Simulation summary

HSE06+SOC gives GaAs/Al$_{0.3125}$Ga$_{0.6875}$As$_{0.625}$P$_{0.375}$, (001) orientation, at the in-plane lattice constant of GaAs a conduction band offset ΔE$_c$ (positive if lower in GaAs) of 0.270 eV, a valence band offset ΔE$_v$ (positive if lower in Al$_{0.3125}$Ga$_{0.6875}$As$_{0.625}$P$_{0.375}$) of 0.293 eV, a theoretical E$_g$(GaAs) of 1.30 eV and a theoretical E$_g$(Al$_{0.3125}$Ga$_{0.6875}$As$_{0.625}$P$_{0.375}$) of 1.87 eV.